Calculated properties

According to CCSD(T)//ωB97X-D3(BJ), the gas-phase ion-pair formation e⁻ + AsFBr → AsBr⁺ + F⁻ + e⁻ (remark: not checked against measurements) has a thermochemical threshold energy at 0 K of 9.68 eV.
According to PBEsol ΔSCF on r2SCAN+rVV10 geometries, a Co atom (in C3H2CoNO4; bonded to H, 3 C and N, and to Ru of the surface) of reacted Co(CO)3(NO) (turned into C3HCoNO4 (with H from the slab, on H and Ru)) on Ru(0001) with 1 ML of H in fcc sites (adsorption density 0.99 nm⁻²) (remark: not checked against measurements; other products may be lower; less sure for a transition metal in a compound) has a core-level Co 2p3/2 binding-energy shift (relative to Co bonded to N and 3 C in gaseous Co(CO)3(NO), after adding the adsorbate-free surface's work function) of -2.59 eV.
At the r2SCAN-D4//rev-vdW-DF2 level, solid Ru(C5H4I)(C5H5) (C5H4I has SMILES Ic1cc[cH-]c1) (molecular crystal, space group Pc, 4 formula units per primitive cell, hypothetical packing copied from the Fe analogue) (remark: the same calculation in rev-vdW-DF2 missed its lab check on differences between like compounds) shows a static sublimation energy (no vibrations) of 87.2 kJ/mol, a sublimation enthalpy at 298 K (estimated as the static energy minus 2RT) of 82.2 kJ/mol and a D4 dispersion part of the static sublimation energy of 54.6 kJ/mol.
According to r²SCAN, an O atom (bonded to 1 Ga and 2 Zn; 3.61 Å from the defect) at an O vacancy (charge +2; the missing O was bonded to 1 In, 1 Ga and 1 Zn; nearest metals Zn at 2.3 Å, In at 2.6 Å, Ga at 2.7 Å, Zn at 3.2 Å and In at 3.4 Å) in InGaZnO4 in the amorphous state (remark: not checked against measurements; a learned potential made the glass; without the cell's charged background, about 0.2 eV higher per unit of positive charge; with the core hole its sign may differ) has an initial-state O 1s binding-energy shift (relative to its element's mean in the defect-free film) of -0.43 eV and an initial-state O 1s binding-energy shift (relative to the same atom without the defect) of -0.23 eV.